C$_{14}$H$_{26}$Cu$_2$N$_4$O$_{10}$ in P$\bar{1}$, no. 2 by DFT-HSE06 -> calculated least direct gap 3.63 eV
DyAl3C3 in P63/mmc by DFT-HSE06 (remark: 4f levels left out) -> calculated least direct gap 1.54 eV
EuSbO4 in P21/c by DFT-HSE06 -> calculated least direct gap 3.58 eV
C2H6MnO6 in P21/c by DFT-HSE06 -> calculated least direct gap 5.07 eV
MgCl$_2$·2H$_2$O in C2/m, no. 12 by DFT-HSE06 -> calculated least direct gap 6.96 eV, calculated band gap with spin-orbit coupling 6.96 eV
CaMoF5 in P21/c by DFT-HSE06 -> calculated least direct gap 4.04 eV
Pa$_6$CCl$_{15}$ in I4mm, no. 107 by DFT-HSE06 -> calculated least direct gap 1.15 eV
In$_2$(N$_2$H$_6$)F$_8$·2H$_2$O in P$\bar{1}$, no. 2 by DFT-HSE06 -> calculated least direct gap 7.26 eV, calculated band gap with spin-orbit coupling 7.20 eV